{"formula": "Cs₂CoSe₂", "sg": "#72", "xc": "r2SCAN+rVV10 and HSE06", "static εr": 7.3}
{"formula": "Ba₃Ge₂B₆O₁₆", "sg": "#2", "xc": "DFT-r2SCAN", "rms displacement of Ba along the a axis at 298 K [Å]": 0.090, "RMS atomic displacement (Ba, b axis, 298 K) [Å]": 0.086, "298 K rms displacement ⟨u_c²⟩^(1/2) of barium atoms [Å]": 0.089, "rms displacement of Ge along the a axis at 298 K [Å]": 0.066, "RMS atomic displacement (Ge, b axis, 298 K) [Å]": 0.077, "298 K rms displacement ⟨u_c²⟩^(1/2) of germanium atoms [Å]": 0.065}